Simulation summary

We ran r²SCAN+rVV10 on a freestanding HfO$_{2}$ membrane with (010) faces and 3 cation layers, derived from the polar oIII polymorph (Pca2_1) (polar axis c, bare) (remark: not checked against measurements; it may have no barrier to the lower form; only metastable) and found that its mean bond length of O bound to 2 cations (at the face with the higher vacuum level) is 2.05 Å, its mean Bader charge of O bound to 2 cations (at the face with the higher vacuum level) is -1.28 e, its mean bond length of O bound to 3 cations (at the face with the higher vacuum level) is 2.10 Å and its mean Bader charge of O bound to 3 cations (at the face with the higher vacuum level) is -1.29 e. When a freestanding Hf$_{0.5}$Zr$_{0.5}$O$_{2}$ membrane with (001) faces and 6 cation layers, derived from the polar oIII polymorph (Pca2_1) (polar axis c, Hf and Zr in alternate planes, at +1.5% biaxial strain, bare, faces named by its polarization as cut) is calculated with r²SCAN+rVV10 (remark: not checked against measurements; the film left that phase as it relaxed, and what it became depends on the search), the mean bond length of O bound to 2 cations (at the polarization's negative face) is 1.97 Å, the mean Bader charge of O bound to 2 cations (at the polarization's negative face) is -1.21 e, the mean bond length of O bound to 4 cations (at the polarization's negative face) is 2.24 Å and the mean Bader charge of O bound to 4 cations (at the polarization's negative face) is -1.38 e. We ran r²SCAN+rVV10 on a freestanding ZrO$_{2}$ membrane with (001) faces and 2 cation layers, derived from the polar oIII polymorph (Pca2_1) (polar axis c, bare, faces named by its polarization as cut) (remark: not checked against measurements; the film left that phase as it relaxed, and what it became depends on the search) and found that its mean bond length of O bound to 2 cations (at the polarization's negative face) is 2.02 Å, its mean Bader charge of O bound to 2 cations (at the polarization's negative face) is -1.28 e, its mean bond length of O bound to 3 cations (at the polarization's negative face) is 2.09 Å and its mean Bader charge of O bound to 3 cations (at the polarization's negative face) is -1.32 e.